DFT-r2SCAN run on B2PBi (R3m) finished: formation energy per atom = 0.40 eV per atom
DFT-HSE06 run on Ag₂CdSnSe₃S (Pm) finished: formation energy per atom = -0.37 eV per atom
DFT (LDA) run on ordered HfS₀.₅SeTe₀.₅ (P3m1) finished: formation energy per atom = -1.29 eV per atom
r2SCAN+SOC run on Sr₂BaCd (P4mm) finished: formation energy per atom = -0.18 eV per atom